With rVV10, we obtain for bcc Ar [Im-3m] a volume per atom of 35.0 Å³/atom. With GGA-PBEsol, we obtain for an ultrathin sheet of WReSeS3 (uniaxial strain of +2% parallel to the shortest primitive vector) a near-Fermi-level density of states (DOS, window half-width ≈ 0.2 eV) of 0.517 states/eV per atom, an E(ε) − E(0) of 3.308 meV atom⁻¹ and an in-plane uniaxial stress (+ tensile, − compressive) of 1.798 N/m.